Simulation summary

formula & case & theory & remark & result \\
\hline
hydroxylated (-111) face of monoclinic-phase HfO2 with singly coordinated OH at 2.3 nm⁻² and bridging OH at 2.3 nm⁻² & band of the bend of OH bonded to Hf (the higher in wavenumber of 2 such; one mode per cell) at the reacting site after the step O-H* + HfI4 → O-HfI3* + HI, cell covering 1.3 square nanometres & rev-vdW-DF2 & such values missed their lab check in r2SCAN+rVV10; the product may have lower forms & harmonic wavenumber 696 cm-1 \\
α-cristobalite SiO2(101) with 4.9 single silanols per nm² & band of the C-C stretch of CH bonded to two C and Ru (mixed with the bend of CH bonded to two C and Ru; the higher in wavenumber of 2 such; one mode per cell) at the reacting site after the step O-H* + Ru(EtCp)(dmpd) → O-Ru(EtCp)* + Hdmpd (dmpd = 2,4-dimethylpentadienyl), 1.6 nm² cell & rev-vdW-DF2 & such values missed their lab check in r2SCAN+rVV10; the product may have lower forms & harmonic wavenumber 1439 cm-1 \\
clean, 2×1-reconstructed (001) face of silicon & band of the Si-H stretch of SiH3 bonded to C (the higher in wavenumber of 2 such; one mode per cell) at the reacting site after the step SiH4(g) → SiH3* + H* (at the two atoms of one dimer (bare Si and bare C)), cell covering 2.4 square nanometres & r2SCAN+rVV10 & the structure has an imaginary mode, so may not be a minimum; the product may have lower forms & harmonic wavenumber 2229 cm-1; anharmonic wavenumber (Morse estimate) 2152 cm-1; harmonic wavenumber with D in place of H 1607 cm-1 \\
(0001)-oriented β-Si3N4 with 6.0 NH2 and 6.0 NH surface species per nm² & gain peak (mostly the twist of NH2 bonded to two Si) in the infrared difference spectrum (after less before, reacting groups only, field normal to the surface, 20 cm-1 line width) of the step N-H* + MoCl5 → N-MoCl4* + HCl, cell covering 1.5 square nanometres & r2SCAN+rVV10 & such values missed their lab check in r2SCAN+rVV10; the product may have lower forms & harmonic wavenumber 1135 cm-1 \\
Ge-I & Sb_Ge–S_Ge, at the measured lattice, charge +1, C3v symmetry, local vibrational mode: the only one, 2-fold degenerate & DFT (PBEsol) & - & harmonic wavenumber (64-site cell, one k-point) 296 cm-1 \\